Computed values

* Al2 Au1 Y1 (Cmcm, No. 63): r2SCAN transport spin polarisation P_t (negative for minority spin) 0.00 %, ħω_p (minimum over directions) 3.50 eV, largest principal plasma frequency 3.83 eV, bulk resistivity times mean free path, ρ_0λ 24.8 10⁻¹⁶ Ω m², minimum ρλ over the transport axes 21.9 10⁻¹⁶ Ω m², highest ρλ among the transport axes 29.5 10⁻¹⁶ Ω m²
* double perovskite strontium yttrium niobate: r²SCANh enthalpy of formation -3.4 eV per atom